Simulation summary

Calculations on the germanium–vacancy pair (V_{C}–Ge_{C}) in C (space group Fd-3m) (net spin 2 μB at charge 0 and 1 μB at charge -1) with HISS yield a ΔQ (0/-1) of 1.02 amu^½ Å and a maximum displacement of any atom between the q = 0 and q = -1 geometries of 0.11 Å.